DFT results

DFT-PBE run on Hf2GaSb3 in P-4m2 finished: DOS within ~0.4 eV of E_F = 0.362 states/eV per atom
DFT (LDA) run on cubic Laves phase Cr2Nb, Cr-site Mo, 1/16 substitution (remark: doubtful) finished: DOS within ~0.4 eV of E_F = 1.077 states/eV per atom
DFT-PBEsol run on CSi3 in Cm finished: DOS within ~0.4 eV of E_F = 0.193 states/eV per atom
DFT-PBEsol run on monoclinic Si4TiZr in C2/m finished: DOS within ~0.4 eV of E_F = 0.290 states/eV per atom
TPSS run on Ti2WMoS8 in Pmm2 (remark: doubtful: the average over energy may be far from the value at the Fermi level itself, and can even change the other way) finished: DOS within ~0.4 eV of E_F = 0.514 states/eV per atom
DFT (LDA) run on orthorhombic zirconium disilicide (ZrSi2) in Fddd, neutral N at an interstitial site, simulation box of 36 atoms finished: DOS within ~0.4 eV of E_F = 0.327 states/eV per atom
DFT (r2SCAN) run on trigonal Ag4Co3Cu8Ni in P3m1 finished: DOS within ~0.4 eV of E_F = 0.470 states/eV per atom, DOS spin polarization near E_F = -41.22 %, largest local spin magnetic moment μ_spin = 2.110 μ_B, ΔE_mix vs. P3m1 CoAgCu2 and P3m1 NiAgCu2 = 0.086 meV per atom
DFT-PBE run on monoclinic AlBGaInSb4 in Cm finished: DOS within ~0.4 eV of E_F = 0.120 states/eV per atom, highest Γ-point phonon frequency of the simulation cell = 466.0 1/cm, ΔE_mix vs. Cm InGaAl2Sb4 and Cm InGaB2Sb4 = 37.42 meV per atom